DFT results

amorphous InGaZnO4 (cooled at 3 K/ps), O atom (bonded to 1 In, 1 Ga and 1 Zn; 2.64 Å from the defect) at interstitial H (charge -1; as H on metal; nearest metals Zn at 1.7 Å, Zn at 1.9 Å, In at 2.2 Å, Ga at 2.7 Å and Ga at 3.1 Å) by DFT (r2SCAN) (remark: such values missed their lab check; a learned potential made the glass; usually not the lowest form at this charge; includes a lasting rearrangement of the glass) -> nuclear quadrupole coupling constant C_Q of ¹⁷O 5.37 MHz, quadrupolar asymmetry 0.28